{"formula": "rhombohedral Al2O3 (aluminum(III) oxide)", "sg": "R-3c", "case": "(10-11) face, α-Al2O3 structure type, 15.7 Å slab optimized in a (1×1) cell, interlayer distance 0.44 Å at the cut, top and bottom terminated by O", "xc": "r²SCAN", "remark": "may be a surface state", "ionization potential (IP) of the highest occupied state [eV]": 7.45}
{"formula": "hexagonal SiC (carborundum)", "sg": "P63mc", "case": "cleavage through a sheet of interstitial H in the (0001) plane, 4H polytype, 12.2 H per nm² or 1 per primitive cell of the plane, neutral cell, cut between atomic planes 1.89 Å apart, with Si outermost on one side and C on the other, with H on the relaxed surface after cleaving", "xc": "r²SCAN", "remark": "may depend on the slab's thickness; may be a surface state", "depth of the highest filled level below the vacuum level (of the face with H, on the side cut with C outermost) [eV]": 2.57}
{"formula": "cubic Si (elemental silicon)", "sg": "Fd-3m", "case": "cleavage through a sheet of Sb on Si sites in the (111) plane, antimony sheet concentration 1.95/nm², equivalent to 1 in every 4 primitive planar cells, neutral supercell, split at an interlayer distance of 2.36 Å and then relaxed, Sb on the exposed face", "xc": "r²SCAN", "remark": "may depend on the slab's thickness; may be a surface state", "ionization energy from the highest occupied level of the Sb-containing surface [eV]": 4.86}